DFT results

rhombohedral PbSnBr2I2 (space group R3m)
functional: rev-vdW-DF2
remark: doubtful
harmonic mean of the directional hole effective masses: 0.996 m_e

orthorhombic Ba2YTaF12 (space group C222), [010] axis strained uniaxially by +2%
functional: PBEsol
remark: doubtful: the differences between the cells may be largely numerical noise or rounding
harmonic mean of the directional hole effective masses: 5.334 m_e

rhombohedral InScAsCl (space group R3m)
functional: r2SCAN
harmonic mean of the directional hole effective masses: 1.219 m_e

rhombohedral Pb2BiTaO6 (space group R-3)
functional: mBJ
remark: doubtful
harmonic mean of the directional hole effective masses: 0.658 m_e

BaCaTi2O6 (space group P4/mmm), on the lattice of BaCaHf2O6
functional: LAK
remark: doubtful
harmonic mean of the directional hole effective masses: 1.370 m_e

monoclinic CdMg2ZnS3Se (space group Cm), (001)-plane biaxial strain: -1.2%
functional: r2SCAN
harmonic mean of the directional hole effective masses: 0.543 m_e
strain energy Es: 1.318 meV atom⁻¹
average in-plane normal stress (+ tensile, − compressive): -0.732 GPa

trigonal Na2PdC2 (space group P-3m1), +2% equibiaxial strain in (0001), other strain components zero
functional: PBE
remark: doubtful
harmonic mean of the directional hole effective masses: 0.797 m_e

Zn2HfGeO6 (space group R3)
functional: PBEsol
harmonic mean of the directional hole effective masses: 3.465 m_e

monoclinic ZrO2 (space group P21/c), -1.5% uniaxial strain along [010]
functional: PBEsol
remark: doubtful
harmonic mean of the directional hole effective masses: 2.461 m_e

orthorhombic In4AlP5 (space group Imm2), 8 GPa
functional: PBE
harmonic mean of the directional hole effective masses: 0.229 m_e

rhombohedral GaAlO3 (space group R3c), 5 GPa
functional: PBEsol
harmonic mean of the directional hole effective masses: 1.465 m_e

rhombohedral ScLuO3 (space group R-3c)
functional: PBE
harmonic mean of the directional hole effective masses: 0.812 m_e

monoclinic hafnium titanate (space group C2/m)
functional: r2SCAN
remark: doubtful
harmonic mean of the directional hole effective masses: 2.559 m_e

tetragonal CsLaSb2O7 (space group P4/mmm)
functional: r2SCAN
remark: doubtful
harmonic mean of the directional hole effective masses: 1.510 m_e

Mg4Zn3O7 (space group R-3m), +2.4% biaxial strain in the (0001) plane
functional: r2SCAN
harmonic mean of the directional hole effective masses: 1.357 m_e
strain energy Es: 12.48 meV atom⁻¹
average in-plane normal stress (+ tensile, − compressive): 8.476 GPa

monoclinic SiGe (space group C2/c), 1 GPa
functional: GFN1-xTB (tight binding)
remark: doubtful: the gap is so narrow that the bands may be inverted
harmonic mean of the directional hole effective masses: 0.181 m_e

cubic GaSc3N4 (space group P-43m)
functional: LDA
harmonic mean of the directional hole effective masses: 2.262 m_e

tetragonal Sr2ZrTiO6 (space group P4mm), 2 GPa
functional: PBEsol
remark: doubtful
harmonic mean of the directional hole effective masses: 1.291 m_e

tetragonal Mg2HfZrO6 (space group P4/mmm)
functional: LDA
remark: doubtful
harmonic mean of the directional hole effective masses: 1.612 m_e

trigonal YInGa2O6 (space group P-3m1)
functional: PBEsol
harmonic mean of the directional hole effective masses: 2.011 m_e

rhombohedral ZnMn3O7 (space group R-3)
functional: PBEsol
harmonic mean of the directional hole effective masses: 4.890 m_e
largest atomic spin magnetic moment: 2.413 μB

monoclinic PbGeSi4N8 (space group Pm)
functional: r2SCAN
harmonic mean of the directional hole effective masses: 1.500 m_e

orthorhombic GeSi3O8 (space group Immm), +4.5% [010]/[001] shear strain
functional: PBE
harmonic mean of the directional hole effective masses: 1.408 m_e
strain energy Es: 4.947 meV atom⁻¹
shear stress: 4.166 GPa

monoclinic InGaO3 (space group Cm), uniaxial strain ∥ [010]: +1.5%, transverse dimensions constant
functional: PBEsol
remark: doubtful
harmonic mean of the directional hole effective masses: 3.663 m_e